Computed values

We ran LAK on r²SCAN geometries on an O atom (bonded to 1 In and 2 Ga; 2.89 Å from the defect) at interstitial H (charge -1; as a hydroxyl; nearest metals Ga at 2.5 Å, Ga at 2.7 Å, In at 2.8 Å, Ga at 3.2 Å and Zn at 3.2 Å) in a-InGaZnO4 (remark: such values missed their lab check; a learned potential made the glass; it may ionize in a larger cell; metals trap two of the electrons, and in HSE06 such forms are almost never as stable as charge +1; includes a lasting rearrangement of the glass) and found that its quadrupole coupling C_Q of ¹⁷O is 5.57 MHz.